Computed values

cubic PbTiO₃, at 16 GPa
functional: HSEsol
calculated smallest valence-to-conduction band gap at the same k-point: 2.592 eV

MgH₂MoO₅ [No. 2]
functional: PBE0@PBE
calculated smallest valence-to-conduction band gap at the same k-point: 6.693 eV

SnF₂ [No. 92], -1% biaxial strain in the (110) plane
functional: PBE
calculated smallest valence-to-conduction band gap at the same k-point: 3.840 eV

Sc5Al2N7 [R-3m], +2% uniaxial strain along [0001]
functional: PBE
calculated smallest valence-to-conduction band gap at the same k-point: 1.210 eV